Calculations on MnTe3Ti (R-3) with r2SCAN+rVV10 yield a largest sphere-integrated spin magnetisation of 4.21 μ_B.

With r²SCAN, we obtain for MnPd3Al2 (P4/mmm) a largest sphere-integrated spin magnetisation of 4.23 μ_B.

With r²SCAN, we obtain for AgO6PtPu (P-31c) a largest sphere-integrated spin magnetisation of 1.49 μ_B.

Calculations on La3Co2In3 (P-62m) with r²SCAN yield a largest sphere-integrated spin magnetisation of 1.65 μ_B, a mean spin splitting ⟨ΔEs⟩ of the filled bands (topmost 1 eV) of 0.052 eV, a mean spin splitting ⟨ΔEs⟩ of the empty bands (lowest 1 eV) of 0.036 eV, a maximal spin polarization P of the charge current of 6 % and an energy of the lowest competing magnetic order relative to the lowest altermagnetic order of 5.0 meV per magnetic atom.

With r²SCAN, we obtain for BCo2HfRu (P4/mmm) a largest sphere-integrated spin magnetisation of 0.92 μ_B.

With r2SCAN+U, we obtain for MoO14Sr6Ti3 (Pmm2) a largest sphere-integrated spin magnetisation of 0.99 μ_B.

Calculations on Mn3O8Sr2Y (P4/mmm) with r2SCAN+U yield a largest sphere-integrated spin magnetisation of 3.55 μ_B.

With r²SCAN, we obtain for CmNbO4 (P2/c) a largest sphere-integrated spin magnetisation of 6.44 μ_B.

With r2SCAN+U, we obtain for F9MgNi2Tl3 (P-3m1) a largest sphere-integrated spin magnetisation of 1.76 μ_B.

With r²SCAN, we obtain for Co2LaSi2Y (P4mm) a largest sphere-integrated spin magnetisation of 0.86 μ_B and an energy of the lowest competing magnetic order relative to the lowest altermagnetic order of -86 meV per magnetic atom.

With r2SCAN+U, we obtain for F5FeSr (Immm) a largest sphere-integrated spin magnetisation of 4.05 μ_B.

Calculations on AlRuO4 (P21/c) with r²SCAN yield a largest sphere-integrated spin magnetisation of 1.41 μ_B and an energy of the lowest competing magnetic order relative to the lowest altermagnetic order of -7.0 meV per magnetic atom.

With r²SCAN, we obtain for FeLa4S10Sb2 (Pbcm) a largest sphere-integrated spin magnetisation of 3.19 μ_B and an energy of the lowest competing magnetic order relative to the lowest altermagnetic order of -15 meV per magnetic atom.

Calculations on Cs2Pu3Se6 (C2/m) with r2SCAN+rVV10 yield a largest sphere-integrated spin magnetisation of 4.62 μ_B.

With r²SCAN, we obtain for Cm2AsS (R-3m) a largest sphere-integrated spin magnetisation of 6.76 μ_B.

With r²SCAN, we obtain for Al3CrRh4 (Pmmm) a largest sphere-integrated spin magnetisation of 3.06 μ_B.

Calculations on GdPS2Se2 (P-1) with r2SCAN+rVV10 yield a largest sphere-integrated spin magnetisation of 6.99 μ_B.

With r²SCAN, we obtain for Co6Nb4Ta3 (R-3m) a largest sphere-integrated spin magnetisation of 1.00 μ_B and an energy of the lowest competing magnetic order relative to the lowest altermagnetic order of -2.5 meV per magnetic atom.

Calculations on Ta2CoNiIr2Zn2 (P-4m2) with r²SCAN yield a largest sphere-integrated spin magnetisation of 1.58 μ_B.

With r²SCAN, we obtain for Fe2Pt9Sc (P4/mmm) a largest sphere-integrated spin magnetisation of 3.62 μ_B.

With r2SCAN+rVV10, we obtain for Rb3Sc2Te6Ti (C2/m) a largest sphere-integrated spin magnetisation of 0.91 μ_B.

With r²SCAN, we obtain for CrP (Pnma) a largest sphere-integrated spin magnetisation of 2.32 μ_B and an energy of the lowest competing magnetic order relative to the lowest altermagnetic order of -118 meV per magnetic atom.

Calculations on FeCoGaSi (F-43m) with r²SCAN yield a largest sphere-integrated spin magnetisation of 1.19 μ_B.

With r²SCAN, we obtain for BaCr2P2 (I4/mmm) a largest sphere-integrated spin magnetisation of 2.80 μ_B.